KNaAuP [P21/m] by r2SCAN+rVV10 → calculated VBM–CBM gap 0.83 eV
ScGeNbO6 [P42nm] by r2SCAN meta-GGA → Vzz at the Sc nucleus 2.81 ×10²¹ V/m², η of the EFG at Sc 0.20, absolute value of the nuclear quadrupole coupling constant of scandium 15.0 MHz, highest NQR transition frequency for Sc 3.20 MHz, Vzz at the Ge nucleus 3.98 ×10²¹ V/m², η of the EFG at Ge 0.41
Y2AlSn2 [Immm] by r2SCAN meta-GGA → σ_abs/V for a small spherical nanoparticle in water at λ = 400–700 nm 14 μm²/μm³, σ_abs/V for a small spherical nanoparticle in water at λ = 700–1350 nm 5.1 μm²/μm³
Al2InSr8 [Immm] by r2SCAN meta-GGA → calculated VBM–CBM gap 0.00 eV
C16H13ClFN3O2S [P-1] by r2SCAN+rVV10 shifted to the HSE06 gap → n (λ = 589 nm, E at 5° to a) 1.60, n(589 nm) at 37° from the b axis 1.92, refractive index at 589 nm at 44° to the c axis 2.55
ordered LaRhGe0.5Si0.5 [P4mm] by r2SCAN meta-GGA → 4s orbital population per Ge atom (occupied states) 1.3, occupied Ge 4s band centre relative to EF -9.26 eV, 4p orbital population per Ge atom (occupied states) 2.7, occupied Ge 4p band centre relative to EF -3.25 eV, 3p orbital population per Si atom (occupied states) 2.7, occupied Si 3p band centre relative to EF -3.39 eV
Ba2Ti3Ir4O18 [P21/c] by r2SCAN meta-GGA → formation energy per atom -2.07 eV/atom
Cu2MgY2 [Immm] by r2SCAN meta-GGA → formation energy per atom -0.20 eV/atom
C22H24O16Pr2 [P-1] by r2SCAN+rVV10 → electron m* at 2° relative to the a axis 4.9 m_e, electron effective mass along a direction 5° from the reciprocal axis c* 34 m_e
Sn4Hf5 [P63/mcm] by r2SCAN meta-GGA → Hf 5d partial density of states at the Fermi level per eV per Hf atom 0.60, Sn 5s partial density of states at the Fermi level per eV per Sn atom 0.011, Sn 5p partial density of states at the Fermi level per eV per Sn atom 0.12
Lu2NS [P63/mmc] by r2SCAN meta-GGA → colour parameter L* 63, a* value 0.00, CIE b* 7, C* (CIELAB color) 7
Ni6Eu3Si2 [Im-3m] by r2SCAN meta-GGA → Eu 5d partial density of states at the Fermi level per eV per Eu atom 0.35, Eu 4f partial density of states at the Fermi level per eV per Eu atom 0.76, Ni 3d partial density of states at the Fermi level per eV per Ni atom 0.34, Si 3p partial density of states at the Fermi level per eV per Si atom 0.45
TlCuSeO5H [P21/m] by r2SCAN+U → asymptotic Curie temperature -26 K
CoSrRbH6 [F-43m] by r2SCAN meta-GGA → 4p orbital population per Rb atom (occupied states) 6.0, Rb 4p-band center vs. VBM (occupied states) -9.81 eV, 3d orbital population per Co atom (occupied states) 7.9, Co 3d-band center vs. VBM (occupied states) -0.60 eV, 1s orbital population per H atom (occupied states) 1.4, H 1s-band center vs. VBM (occupied states) -2.41 eV
V3Ta3Sb2 [R32] by r2SCAN meta-GGA (remark: metallic, and in good metals electrons carry most of the heat) → B/G 2.16, P-wave velocity VP 5.12 km s⁻¹, vt 2.74 km s⁻¹, average elastic wave velocity vm 3.06 km s⁻¹, Debye temperature TD 357 K, minimal lattice thermal conductivity (k_min) 0.91 W m⁻¹ K⁻¹
WPaBa2O6 [Fm-3m] by r2SCAN+U → valence-band separation Ev1 − Ev2 within the VBM spin channel 0.50 eV